Computed values

Ba₄MgAgSn₄ in Cm (shear strain of +6.75% between the [100] and [010] directions) was studied in r2SCAN meta-GGA, where its mean NN distance equals 3.168 Å, its minimum distance from Ba to its nearest neighbors equals 3.452 Å and its longest Ba–neighbour distance in the first coordination sphere equals 4.732 Å.
TiTcNiAl in F-43m (on the lattice of TiTcPtAl) was studied in r2SCAN meta-GGA, where its mean NN distance equals 2.655 Å and its average distance from the Ni site to its 8 nearest neighbors equals 2.655 Å.
Within HSE06 hybrid DFT, Pb₂CdSn₂S₅ in R3̄m (+1% biaxial (0001) strain at constant perpendicular cell length) is found to have a mean NN distance of 2.904 Å, a minimum distance from Sn to its nearest neighbors of 2.921 Å and a longest Sn–neighbour distance in the first coordination sphere of 2.926 Å.
TiCoIrAl in P4222 (on the lattice of TiCoNiAl) was studied in r2SCAN meta-GGA, where its mean NN distance equals 2.509 Å and its average distance from the Ir site to its 14 nearest neighbors equals 2.690 Å.
Within r2SCAN meta-GGA, HfZrVN₂ in Cm (using the HfZrTiN₂ cell parameters) is found to have a mean NN distance of 2.107 Å and an average distance from the V site to its 3 nearest neighbors of 2.038 Å.
Within r2SCAN+rVV10, NiPdSn2S6 in Cm (on the lattice of PdPtSn2S6) is found to have a mean NN distance of 2.344 Å and an average distance from the Ni site to its 4 nearest neighbors of 2.271 Å.
Within HSE06 hybrid DFT, Na₂LiCu₃C₆ in R32 (using the Na₂LiAu₃C₆ cell parameters) is found to have a mean NN distance of 1.752 Å and an average distance from the Cu site to its 2 nearest neighbors of 1.973 Å.
Within r2SCAN meta-GGA, AgCuCd₄ in C2/m (using the AgCuZn₄ cell parameters) is found to have a mean NN distance of 2.599 Å and an average distance from the Cd site to its 12 nearest neighbors of 2.725 Å.
K₆OSe₂ in P3̄m1 (shear strain of +3% between the [11̄00] and [0001] directions) was studied in HSE06 hybrid DFT, where its mean NN distance equals 2.749 Å, its minimum distance from K to its nearest neighbors equals 2.578 Å and its longest K–neighbour distance in the first coordination sphere equals 2.579 Å.
Within GGA-PBEsol, InGeSb in Cm (using the InSnSb cell parameters) is found to have a mean NN distance of 2.884 Å and an average distance from the Ge site to its first coordination shell of 3.214 Å.
uranium diantimonide in P4/nmm (under uniaxial strain of +1.5% in the [100] direction, other dimensions fixed) was studied in GGA-PBEsol, where its mean NN distance equals 3.069 Å, its minimum distance from Sb to its nearest neighbors equals 3.028 Å and its longest Sb–neighbour distance in the first coordination sphere equals 3.223 Å.
Within r2SCAN meta-GGA, Hf₂Sc₄CuAu in Pmmm (shear strain of +4.5% between the [010] and [001] directions) is found to have a mean NN distance of 2.913 Å, a minimum distance from Au to its nearest neighbors of 2.853 Å and a longest Au–neighbour distance in the first coordination sphere of 3.204 Å.
Within r2SCAN meta-GGA, ZrTa6C7 in C2/m (+3% biaxial strain in the (001) plane, other dimensions held) is found to have a mean NN distance of 2.264 Å, a minimum distance from Zr to its nearest neighbors of 2.336 Å and a longest Zr–neighbour distance in the first coordination sphere of 2.363 Å.
Within r2SCAN meta-GGA, HfTi₄N in C2/c (+3.6% biaxial (010) strain at constant perpendicular cell length) is found to have a mean NN distance of 2.252 Å, a minimum distance from Hf to its nearest neighbors of 3.014 Å and a longest Hf–neighbour distance in the first coordination sphere of 3.250 Å.
C₆H₈B₂O₄ in P1̄ (+2.4% biaxial (010) strain at constant perpendicular cell length) was studied in HSE06+D3, where its mean NN distance equals 1.101 Å, its minimum distance from B to its nearest neighbors equals 1.368 Å and its longest B–neighbour distance in the first coordination sphere equals 1.570 Å.
Cd3Be2S5 in Imm2 (on the lattice of Cd3Be2Se5) was studied in r2SCAN meta-GGA, where its mean NN distance equals 2.358 Å and its average distance from the S site to its first coordination shell equals 2.278 Å.
Within r2SCAN meta-GGA, W₃CrO₁₂ in I4mm (using the W₃MoO₁₂ cell parameters) is found to have a mean NN distance of 1.794 Å and an average distance from the Cr site to its 5 nearest neighbors of 1.804 Å.
WVO₄ in I4₁md (under uniaxial strain of +3% in the [100] direction, other dimensions fixed) was studied in r2SCAN meta-GGA, where its mean NN distance equals 1.949 Å, its minimum distance from V to its nearest neighbors equals 1.881 Å and its longest V–neighbour distance in the first coordination sphere equals 2.200 Å.
Within r2SCAN meta-GGA, ScNi₃Ga₂ in P6₃/mmc (under uniaxial strain of -3% in the [0001] direction, other dimensions fixed) is found to have a mean NN distance of 2.456 Å, a minimum distance from Sc to its nearest neighbors of 2.686 Å and a longest Sc–neighbour distance in the first coordination sphere of 2.932 Å.
Within r2SCAN meta-GGA, barium tetragermanate in P321 (+1.6% biaxial (112̄0) strain at constant perpendicular cell length) is found to have a mean NN distance of 1.841 Å, a minimum distance from Ge to its nearest neighbors of 1.749 Å and a longest Ge–neighbour distance in the first coordination sphere of 1.917 Å.
Ag₅Au₂ in C2/m (+2% biaxial (100) strain at constant perpendicular cell length) was studied in r2SCAN meta-GGA, where its mean NN distance equals 2.927 Å, its minimum distance from Au to its nearest neighbors equals 2.927 Å and its longest Au–neighbour distance in the first coordination sphere equals 3.005 Å.
Within r2SCAN+D3(BJ), ZrNbSn2Se8 in Pm (on the lattice of ZrNbSn2S8) is found to have a mean NN distance of 2.609 Å and an average distance from the Se site to its first coordination shell of 2.641 Å.
MnFeCo₂Pd₆ in P2₁/m (using the MnFeCo₂Ni₆ cell parameters) was studied in GGA-PBEsol, where its mean NN distance equals 2.422 Å and its average distance from the Pd site to its 12 nearest neighbors equals 2.476 Å.
Au2Ag3NiIn2 in Amm2 (on the lattice of Au2Cu3NiIn2) was studied in r2SCAN meta-GGA, where its mean NN distance equals 2.730 Å and its average distance from the Ag site to its 12 nearest neighbors equals 2.787 Å.